Crystal  Symmetry  Case  Method  Remark  Result
tetragonal La<sub>2</sub>YCd  P4/mmm, tetragonal  -  DFT-LDA  -  mean Fermi velocity ⟨v<sub>F</sub>⟩ 2.617 10⁵ m/s
tetragonal Mg<sub>2</sub>LiNi  P4/mmm, tetragonal  fixed Mg<sub>2</sub>PdNi cell  rMS-RPBEl  doubtful  mean Fermi velocity ⟨v<sub>F</sub>⟩ 6.253 10⁵ m/s
trigonal PbP  P-3m1, trigonal  -  LAK  -  mean Fermi velocity ⟨v<sub>F</sub>⟩ 7.663 10⁵ m/s
tetragonal Ni<sub>2</sub>PdIn  P4/mmm, tetragonal  fixed Ni<sub>2</sub>AuIn cell  OFR2  doubtful  mean Fermi velocity ⟨v<sub>F</sub>⟩ 2.555 10⁵ m/s
FePdPt2  P4/mmm  +0.75% uniaxial strain along [110]  DFT-LDA  doubtful  mean Fermi velocity ⟨v<sub>F</sub>⟩ 2.569 10⁵ m/s; spin polarization near E<sub>F</sub> -46.97 %
hexagonal Pt<sub>3</sub>Al  P-6m2, hexagonal  -  WC  doubtful  mean Fermi velocity ⟨v<sub>F</sub>⟩ 6.345 10⁵ m/s
1T-silicon ditelluride  -  -  MS-PBEl  -  mean Fermi velocity ⟨v<sub>F</sub>⟩ 5.281 10⁵ m/s
tetragonal ScZrRuCu  P4mm, tetragonal  -  rev-vdW-DF2  doubtful  mean Fermi velocity ⟨v<sub>F</sub>⟩ 3.631 10⁵ m/s
tetragonal CdPbAs<sub>2</sub>  P-4m2, tetragonal  -  DFT-LDA  -  mean Fermi velocity ⟨v<sub>F</sub>⟩ 4.328 10⁵ m/s
NbGa  Cmcm  -0.5% biaxial strain in the (010) plane  r2SCAN meta-GGA  -  mean Fermi velocity ⟨v<sub>F</sub>⟩ 4.594 10⁵ m/s; strain energy 0.883 meV atom⁻¹; direction-averaged in-plane stress σ<sub>ip</sub> (positive for tension) -1.696 GPa
orthorhombic CuSnSb<sub>2</sub>  Cmmm, orthorhombic  -  HISS  doubtful  mean Fermi velocity ⟨v<sub>F</sub>⟩ 9.517 10⁵ m/s
tetragonal HfZn<sub>3</sub>  P4/mmm, tetragonal  -  HSEsol+SOC  doubtful  mean Fermi velocity ⟨v<sub>F</sub>⟩ 7.851 10⁵ m/s